Calculated properties

PBEsol at r2SCAN's lattice predicts that a C self-interstitial neighboring a C self-interstitial in 4H-silicon carbide [P63mc] (4H polytype, charge state +2, point group Cs) has a smallest bond length r(C–C) in the defect center of 1.304 angstrom.